Calculated properties

Task: estimate the HSE06 on r2SCAN+rVV10 geometries result for a β-Ga2O3(100) slab in vacuum (3 cation layers, bulk space group C2/m) (indices defined for lattice constants 12.2, 3.0, 5.8 Å, nothing adsorbed) (remark: this method missed its lab check; the k-mesh can miss a band edge).
Answer: ionisation potential from the bulk valence band maximum at the higher-vacuum-level face 10.27 eV and ionization energy from the bulk VBM at the surface with the lower vacuum level 8.07 eV

Q: What does ωB97M-V/SMD//B3LYP-D4 with 12 explicit outer waters and a learned potential's vibrations give for the aqueous conversion of [PbCl(OH)(H2O)2] (seesaw, singlet) to [PbCl(OH)(H2O)] (trigonal pyramidal, singlet) (reaction balanced with liquid water) (remark: not checked against measurements; unsure by about 10 kJ/mol)?
A: The standard Gibbs energy change at 25 °C is 13.0 kJ mol⁻¹.

Task: estimate the optB88-vdW//r2SCAN+rVV10 result for the reaction [C4H9S]* + HfCl4 → Cl* + [C4H9S]HfCl3 at a full inhibitor layer of butanethiol (bound by BuSH → C4H9S* + ½ H2; 5.6 per nm²) on bare TiN(100) (1.78 nm² cell) (remark: not checked against measurements; other bonds change too; the reference layer relaxed to a lower form).
Answer: ΔE, separated reactants → separated products 1.96 eV

Q: What does r2SCAN+rVV10 give for fluorinated monoclinic-phase ZrO2(001), 7.5 bridging F per nm², after adsorbing 5.6 HF per nm² (1.07 nm² slab cell) (remark: a rebuilt layer, which a real surface needn't reach; from a provisional projection)?
A: The baseline mean ICOHP per surviving O–Zr back bond, prior to modification, surface O that goes on to bond 1 added H is -6.78 eV and the final-state average ICOHP of the unbroken back bonds to Zr of surface O atoms having 1 added H neighbors is -4.42 eV.

Task: estimate the r2SCAN+rVV10 result for monoclinic (P21/c) HfO2 with Cd on 6.25% of the cation sites and compensating vacancies on 3.12% of the O sites (stress-free, one quasi-random Hf30Cd2O62 cell) (remark: not checked against measurements).
Answer: ⟨ε∞⟩ 4.51

Task: estimate the r2SCAN+rVV10 result for a free-standing (11-20) film of 8 cation layers cut from hexagonal (P-3m1) La2O3 (indexed on a 3.9 × 3.9 × 6.1 Å cell, bare) (remark: not checked against measurements).
Answer: surface energy σ (mean of both faces) 1.31 J m⁻², energy relative to the bulk hexagonal (P-3m1) phase 424.3 meV per cation and absolute vacuum-level difference between the two surfaces 0.01 eV

Q: What does r2SCAN give for W at the Mo(110)/TiN(001) coincidence interface (solute on the most open Mo site, one per 0.84 nm², 12:10 cell match, 26.2° rotation, TiN strain -1.9% and -4.1%) (remark: not checked against measurements; an idealized interface, with no sites tried inside the TiN)?
A: The segregation energy relative to a substitutional site in bulk Mo (negative = favorable segregation) is 0.25 eV.

Q: What does r2SCAN give for an As–Ga defect pair (AsSi–GaSi) in elemental silicon-I (defect charge of 0) (remark: such values missed their lab check; one k-point can split like atoms by about 0.3 eV; the frozen core may make Si's shifts 10 to 20% too large)?
A: The initial-state Si 2p core-level binding energy shift relative to the pristine crystal, averaged over 3 atoms at 3.0 Å from the defect center (lower value of 2 inequivalent site types at that distance) is -0.37 eV, the average initial-state Si 2p core-level shift (CLS, binding-energy scale) from pristine bulk for 2 atoms in the shell 3.0 Å from the defect center, higher in value of the shell's 2 environments is 0.48 eV, the initial-state Si 2p BE shift vs. pristine bulk (one atom, 3.1 Å from defect center) is 0.47 eV, the Si 2p core-electron binding energy shift ΔCEBE referenced to defect-free bulk (initial-state model, mean of 5 atoms at a distance of 4.0 Å from the defect centre) is 0.07 eV and the Si 2p core-electron binding energy shift ΔCEBE referenced to defect-free bulk (initial-state model, mean of 3 atoms at a distance of 4.8 Å from the defect centre) is -0.09 eV.

Q: What does scalar-relativistic CCSD(T) give for an isolated Be⁰–V⁰ atom pair (pair energy minus the sum of the isolated-atom energies, lowest state found) (remark: not checked against measurements)?
A: The energy relative to the separated atoms at R = 1.4 Å is 4.724 eV, the energy relative to the separated atoms at R = 1.5 Å is 3.345 eV, the energy relative to the separated atoms at R = 1.6 Å is 2.260 eV, the energy relative to the separated atoms at R = 1.8 Å is 0.754 eV and the energy relative to the separated atoms at R = 2 Å is -0.106 eV.

Task: estimate the HSE06 result for a complex of added hydrogen and a trivalent silicon center (back-bonded to three C) near the interface in SiO2-covered 4H-SiC(1-100) (site 0.3 Å into 4H-SiC from slab interface 1) (remark: one site in one model; a lower structure may be missing; this method missed its lab check).
Answer: energy change on passivation with the atomic chemical potential set by H2 molecules and the Fermi level at the center of the 4H-SiC bandgap (negative if energy is released) -1.58 eV

Task: estimate the harmonic transition-state theory on r2SCAN+rVV10//rev-vdW-DF2 result for the formation of MoO(NH)* and H* from Mo(NH)(OH)* on the Mo/N-terminated β-Mo2N(001) slab (remark: the same calculation in rev-vdW-DF2 missed its lab check on barriers).
Answer: log10(kf/s⁻¹) at 200 °C 4.1, log10(kf/s⁻¹) at 300 °C 5.6, log10(kf/s⁻¹) at 400 °C 6.6 and base-10 logarithm of the per-site reverse rate constant in s⁻¹ at 300 °C and unit coverages -0.7

Q: What does harmonic transition-state theory on optB88-vdW//rev-vdW-DF2 give for the reaction Rh(acac)(cod)* → Rh(cyclo[CH2CH2CHCHCH2CHCHCH])(acac)* + H* on Rh(111) precovered with 5.7 NH per nm² (1.57 nm² cell, acac: acetylacetonate, cod: 1,5-cyclooctadiene) (remark: the same calculation in rev-vdW-DF2 missed its lab check on clean surfaces' barriers; may be too fast, as any rise to the separated fragments isn't counted)?
A: The log10(kf/s⁻¹) at 200 °C is -7.4, the log10(kf/s⁻¹) at 300 °C is -4.2, the log10(kf/s⁻¹) at 400 °C is -2.0 and the log₁₀ of the reaction probability per gas-surface collision at 300 °C, without blocking by the layer is -9.3.

Q: What does HSE06 on r2SCAN+rVV10 geometries give for polar orthorhombic (Pca21) ZrO2 with Ce on 6.25% of the cation sites ((111) film at +2% biaxial strain, one quasi-random Zr30Ce2O64 cell, uniform polarization reversal with the polar and spacer layers swapping roles)?
A: The computed bandgap (at the transition state) is 4.09 eV.

Task: estimate the ωB97M-V//ωB97X-D3(BJ) result for F loss from ZrHF2⁺ to give ZrHF⁺ in the gas phase (remark: not checked against measurements).
Answer: 0 K dissociation energy 6.18 eV

Q: What does r2SCAN-D4//ωB97X-D3(BJ) give for the gas-phase dissociation SiH3(hfac) → SiH3 + hfac (hfac: hexafluoroacetylacetonato) (remark: not checked against measurements)?
A: The BDE at 0 K is 3.86 eV.

Q: What does r2SCAN+rVV10 give for a 5-atom Pd cluster on bare tetragonal W2N(001), of the β-Mo2N type (lowest form found, unreacted with the surface) (remark: this method missed its lab check; the slab's magnetism may be an artefact; this method wrongly makes the bulk metal magnetic; the surface is metastable, as it has a lower form)?
A: The per-atom energy with the bulk metal as zero is -0.38 eV.

Q: What does transition-state theory on HSE06-D3(BJ)//r2SCAN+rVV10 give for the reaction [C2H3O2]* + Ta(NMe2)5 → NMe2* + [C2H3O2]Ta(NMe2)4 (Ta(NMe2)5 = pentakis(dimethylamido)tantalum) at a full inhibitor layer of acetic acid (bound by AcOH + OH* → C2H3O2* + H2O; 3.4 per nm²), less one molecule per cell, on amorphous SiO2 with 4.1 OH per 100 Å² of surface (at a gas pressure of 10 Pa, in a 1.45 nm² simulation cell) (remark: not checked against measurements; an unconfirmed saddle; one patch of a glass that a learned potential made; the separated products may be too high; the slab has a lower form; with estimated vibrations)?
A: The base-10 logarithm of the per-site net rate in s⁻¹ at 150 °C, assuming no competing reactions is -12.8, the base-10 logarithm of the per-site net rate in s⁻¹ at 250 °C, assuming no competing reactions is -10.9 and the base-10 logarithm of the per-site net rate in s⁻¹ at 350 °C, assuming no competing reactions is -9.7.

Q: What does transition-state theory on rev-vdW-DF2//r2SCAN+rVV10 give for the ligand transfer F* + Al(CH3)3 → CH3* + AlF(CH3)2, which hands CH3 to a top In atom (originally bonded to 3 O and 3 F) on F-covered bixbyite In2O3(111) with 3.4 F atoms per nm² (1.78 nm² slab cell) (remark: r2SCAN+rVV10 missed its lab check on barriers; a higher saddle may lie on the way; the products lie above the transition state)?
A: The base-10 logarithm of the forward rate constant in s⁻¹ at 150 °C, with the adsorbed state as the initial state is -0.4, the base-10 logarithm of the forward rate constant in s⁻¹ at 250 °C, with the adsorbed state as the initial state is 1.8 and the base-10 logarithm of the forward rate constant in s⁻¹ at 350 °C, with the adsorbed state as the initial state is 3.3.

Q: What does PBE0-D3(BJ)//ωB97X-D3(BJ) give for the reaction GeF(OH)3(g) + e⁻ → GeF(OH)2⁺(g) + OH(g) + 2e⁻ (remark: not checked against measurements)?
A: The thermodynamic energy threshold E_thr at 0 K is 12.71 eV.

Task: estimate the RPBE//rev-vdW-DF2 result for the reaction 7/2 [AlH(CH3)2]2(g) + 1/3 [CuI]3(g) → CuAl2(s) + 4 Al(CH3)3(g) + Al(CH3)2I(g) + 7/2 H2(g) (remark: this method missed its lab check, putting depositions too far uphill).
Answer: electronic energy of reaction 0.71 eV, Gibbs free energy of reaction at 200 °C and 1 bar partial pressure of each gas -2.66 eV, Gibbs free energy of reaction at 300 °C and 1 bar partial pressure of each gas -3.31 eV and Gibbs free energy of reaction at 400 °C and 1 bar partial pressure of each gas -3.96 eV

Task: estimate the harmonic transition-state theory on RPBE//rev-vdW-DF2 result for the H-transfer step from adsorbed CH3C(C)C(C)CHCHCC to the Ru(0001) surface, CH3C(C)C(C)CHCHCC* → CH2C(C)C(C)CHCHCC* + H*.
Answer: log10(kf/s⁻¹) at 200 °C 3.6, log10(kf/s⁻¹) at 300 °C 5.2, log10(kf/s⁻¹) at 400 °C 6.3 and base-10 logarithm of the per-site reverse rate constant in s⁻¹ at 300 °C and unit coverages 6.1

Task: estimate the r2SCAN+rVV10 result for the coherent interface of Cu(111) with two sheets of h-BN (surface cell ratio 1:1, misorientation 0°, ε1 = 0.7% and ε2 = 0.7% in BN) (remark: the same calculation in r2SCAN missed its lab check; an idealized interface).
Answer: Wad 0.53 J m⁻²

Task: estimate the r2SCAN-D4//ωB97X-D3(BJ) result for the gas-phase dissociative ionization e⁻ + ZnCl(NEt2) → Zn(NEt2)⁺ + Cl + 2 e⁻ (remark: not checked against measurements).
Answer: thermodynamic energy threshold E_thr at 0 K 11.60 eV

Q: What does r2SCAN + Kubo-Greenwood on PBEsol geometries give for randomly placed Al vacancies in RuAl (Pm-3m) (2.8 per 100 lattice sites, or 6% of the Al sites, atoms at rest, averaged over directions) (remark: not checked against measurements; run without spin, though such a defect may be magnetic)?
A: The residual resistivity ρ0 is 18.5 μΩ·cm and the concentration-normalised residual resistivity of the defects is 6.5 μΩ cm per % of sites.

Task: estimate the r2SCAN result for a Ga atom (bonded to 4 O; 3.09 Å from the defect) at interstitial H (charge +1; as a hydroxyl; nearest metals Ga at 2.4 Å, Zn at 2.7 Å, Zn at 2.9 Å, Zn at 2.9 Å and Ga at 3.1 Å) in low-density amorphous InGaZnO4 (5.24 g/cm³) (remark: such values missed their lab check; a learned potential made the glass).
Answer: nuclear quadrupole coupling constant C_Q of ⁷¹Ga -18.5 MHz and asymmetry ηQ of the quadrupole coupling tensor 0.31

Q: What does PBEsol + transition-state theory with r2SCAN vibrations give for the Si adatom on Si-terminated fluorite NiSi2(111) (ideal cut, lowest-energy termination) (remark: the same calculation in r2SCAN missed its lab check on pure metals' adatoms; this ideal face wouldn't be stable in equilibrium)?
A: The log10 of the defect diffusion coefficient in cm²/s at 300 °C is -10.8.

Task: estimate the B3LYP-D4/C-PCM result for the first intermediate in the aqueous cleavage of the B-N bond of B(OH)2-NHBH2 (a cluster model of boron nitride) by HF with H3O⁺ (3 further explicit waters, etchant at 1 mol/L, its parts already together, associative path; at this point: adduct).
Answer: B-N bond distance (bond to the leaving group) 1.510 angstrom, B-F bond length (entering group) 1.456 angstrom and angle of the new bond relative to the bond to the leaving group 110 deg

Task: estimate the r2SCAN result for decohesion between adjacent (210) planes in cubic MgO (magnesium monoxide) (Fm-3m) (cleaved between atomic layers 0.94 Å apart, each surface terminated by both Mg and O).
Answer: energy per unit area to pull the two half-crystals rigidly apart by 0.15 Å 0.148 J m⁻², energy per unit area to pull the two half-crystals rigidly apart by 0.3 Å 0.487 J m⁻², energy per unit area to pull the two half-crystals rigidly apart by 0.45 Å 0.908 J m⁻², energy per unit area to pull the two half-crystals rigidly apart by 0.51 Å 1.085 J m⁻², energy per unit area to pull the two half-crystals rigidly apart by 0.6 Å 1.349 J m⁻² and energy per unit area to pull the two half-crystals rigidly apart by 0.8 Å 1.907 J m⁻²

Q: What does scalar-relativistic ωB97M-V give for an isolated N⁰–Lu⁰ atom pair (lowest state found, impact parameter b = 0, vs. Ecm) (remark: not checked against measurements)?
A: The turning-point distance for a collision energy of 1 eV is 1.416 angstrom, the turning-point distance for a collision energy of 3 eV is 1.355 angstrom, the turning-point distance for a collision energy of 10 eV is 1.224 angstrom, the turning-point distance for a collision energy of 30 eV is 1.052 angstrom, the turning-point distance for a collision energy of 100 eV is 0.844 angstrom and the turning-point distance for a collision energy of 300 eV is 0.654 angstrom.

Task: estimate the optB88-vdW//rev-vdW-DF2 result for the reaction BH2N(C(CH3)(NCH3))(CH3)* → BHN(C(CH3)(NCH3))(CH3)* + H* on Cu(111) (remark: not checked against measurements).
Answer: ΔEr (each adsorbed species calculated separately) 0.48 eV

Q: What does r2SCAN-D4//PBE0-D3(BJ) give for the gas-phase reaction BMe2F → BMeF + Me (remark: not checked against measurements)?
A: The enthalpy of bond dissociation at 298 K is 411.7 kJ mol⁻¹.

Task: estimate the r2SCAN result for an O atom (neighbours Zn at 1.95 Å (which has 4 O), Zn at 2.00 Å (4 O), Zn at 2.02 Å (4 O), Zn at 2.12 Å (3 O); 3.7 Å from the defect) at an O vacancy (charge 0; the missing O was bonded to 2 In and 2 Zn; nearest metals In at 1.4 Å, Zn at 2.1 Å, In at 2.7 Å, Zn at 3.2 Å and Zn at 3.3 Å) in amorphous In-Zn oxide (In:Zn = 1:3) (remark: not checked against measurements; a learned potential made the glass; includes a lasting rearrangement of the glass; with the core hole its sign may differ).
Answer: O 1s binding energy shift without final-state effects, relative to the O average in the defect-free film 0.23 eV and initial-state ΔBE(O 1s) vs. the same atom without the defect 0.49 eV